Computed values

C$_4$HfTa$_3$ (space group R-3m), neutral Hf on the Ta site (site 1 of 2), 32-atom supercell, referenced to the pure elements | GGA-PBE | formation enthalpy -0.70 eV
CaBe2Ge2 (space group P4/nmm), neutral Ca-on-Ge antisite (5-fold site), 30-atom cell, from the pure elements | GGA-PBE | formation enthalpy 3.02 eV
WZ gallium(III) arsenide, neutral Li interstitial, 36-atom supercell, Ga-rich conditions | DFT-LDA | formation enthalpy 0.11 eV
TaSiAs (space group P4/nmm), neutral B interstitial, under +1% of biaxial strain in the (001) plane, 24-atom cell, from the pure elements | SCAN (remark: doubtful: it includes the strain energy of another functional's geometry) | formation enthalpy 2.56 eV
Cd$_3$MgS$_6$Zn$_2$ (space group P3m1), neutral S vacancy (site 1 of 6), 36-atom supercell, referenced to the pure elements | MACE-MPA-0+D3(BJ) (machine-learned potential) | formation enthalpy 3.43 eV
ordered W$_{0.5}$Mo$_{0.5}$ (space group P4/mmm), neutral Mo vacancy, biaxially strained by +0.75% in the (001) plane, supercell of 32 atoms, tungsten-rich | PET-OMAD-S (machine-learned potential) | formation enthalpy 3.54 eV
Hf2CS (space group R-3m), neutral S vacancy, 28-atom cell, from the pure elements | GGA-PBE | formation enthalpy 3.25 eV
Ge$_5$Si$_6$Sn (space group P3m1), neutral Si vacancy (site 4 of 6), 36-atom supercell, referenced to the pure elements | MACE-MPA-0 (machine-learned potential) | formation enthalpy 2.37 eV
MoSe$_3$TeW (space group P3m1), neutral Te on the W site, 24-atom supercell, referenced to the pure elements | MACE-MPA-0+D3(BJ) (machine-learned potential) | formation enthalpy 3.36 eV
BaSrPt2Sb6 (space group C2), neutral Sb vacancy (site 2 of 3), 30-atom cell, from the pure elements | GGA-PBE (remark: doubtful) | formation enthalpy 0.67 eV
ordered In$_{0.375}$Ga$_{0.625}$As (space group Amm2), neutral Ga vacancy (site 3 of 3), 32-atom supercell, referenced to the pure elements | PET-OMAD-S (machine-learned potential) | formation enthalpy 3.02 eV
cubic RbCdF3 (space group Pm-3m), neutral Cd interstitial, 40-atom cell, from the pure elements | PET-OMat-S (machine-learned potential) | formation enthalpy 2.81 eV
BF$_4$InTe (space group F-43m), neutral In vacancy, 28-atom supercell, referenced to the pure elements | PET-MAD-S 1.6 (machine-learned potential) | formation enthalpy 3.12 eV
C$_3$Ta$_4$ (space group R3m), neutral O interstitial, 28-atom supercell, C-rich conditions | r²SCAN | formation enthalpy -2.59 eV
AlAsGaN (space group P3m1), neutral N vacancy, 36-atom supercell, referenced to the pure elements | PET-OMAD-S (machine-learned potential) | formation enthalpy 1.69 eV
In4O3Te3 (space group P1), neutral O vacancy (site 3 of 3), 30-atom cell, from the pure elements | GGA-PBEsol (remark: doubtful: it relaxed to a cell whose proportions differ from the given one's by over 8%) | formation enthalpy 3.64 eV
titanium monosilicide (TiSi) (space group Cmmm), neutral Ti vacancy, 32-atom supercell, Si-rich conditions | MACE-MPA-0 (machine-learned potential) | formation enthalpy 0.10 eV
HfSe$_6$Sr, neutral Se vacancy (13-fold site) in a sheet, 32-atom supercell, referenced to the pure elements | GGA-PBE (remark: doubtful) | formation enthalpy 1.47 eV
Ge$_4$Si$_7$Sn (space group P1), neutral Si vacancy (site 6 of 7), 24-atom supercell, referenced to the pure elements | GGA-PBE | formation enthalpy 1.55 eV
MoNb$_2$S$_8$W (space group Pmm2), neutral Mo on the S site (site 2 of 4), 24-atom supercell, referenced to the pure elements | SevenNet-0 (machine-learned potential) (remark: doubtful: it includes the strain energy of another functional's geometry) | formation enthalpy 2.60 eV
AlIn$_2$O$_6$Sc (space group P-6m2), neutral Sc vacancy, 40-atom supercell, referenced to the pure elements | GGA-PBE (remark: doubtful: it includes the strain energy of another functional's geometry) | formation enthalpy 12.77 eV
W3MoS3Se5 (space group P3m1), neutral Se vacancy (site 5 of 5), 36-atom cell, from the pure elements | PBE+D3(BJ) | formation enthalpy 2.98 eV
TaNbC2 (space group P-6m2), neutral C vacancy (next to 2 Nb and 3 Ta), 32-atom cell, from the pure elements | SCAN (remark: doubtful: it includes the strain energy of another functional's geometry) | formation enthalpy 1.87 eV
2H-niobium diselenide, neutral interstitial Se, 24-atom supercell, Nb-rich conditions | GGA-PBE (remark: doubtful: it includes the strain energy of another functional's geometry) | formation enthalpy 3.19 eV
corundum-type gallia, neutral interstitial O, 40-atom supercell, Ga-rich conditions | GGA-PBE (remark: doubtful: it includes the strain energy of another functional's geometry) | formation enthalpy 6.31 eV
Au$_2$In$_3$Sn (space group R3m), neutral Au on the In site (site 1 of 3), 24-atom supercell, referenced to the pure elements | PET-OMAD-S (machine-learned potential) | formation enthalpy 0.32 eV
Ge$_3$Pb (space group P-4m2), neutral Ge vacancy (next to 4 Ge), 32-atom supercell, Ge-rich conditions | SevenNet-l3i5 (machine-learned potential) | formation enthalpy 0.70 eV
BeCo (space group Pm-3m), neutral Co-on-Be antisite, 32-atom cell, Co-rich | GGA-PBE | formation enthalpy 0.65 eV
3C-silicon carbide (space group F-43m), neutral C vacancy, 54-atom supercell, C-rich conditions | PET-OMat-S (machine-learned potential) | formation enthalpy 3.50 eV
ordered W$_{0.25}$Mo$_{0.75}$Te$_2$ (space group P-6m2), neutral W on the Mo site (site 2 of 2), 36-atom supercell, referenced to the pure elements | GGA-PBE (remark: doubtful: it includes the strain energy of another functional's geometry) | formation enthalpy 0.42 eV
C$_2$SiTi (space group P3m1), neutral Ti on the Si site (site 2 of 2), biaxially strained by -1.5% in the (0001) plane (ordered-cell indices), supercell of 32 atoms, chemical potentials of the pure elements | AM05 (remark: doubtful: it includes the strain energy of another functional's geometry) | formation enthalpy 0.69 eV
zirconium carbosulfide MAX phase, neutral Zr vacancy, 32-atom supercell, referenced to the pure elements | DFT-LDA (remark: doubtful: it includes the strain energy of another functional's geometry) | formation enthalpy 5.38 eV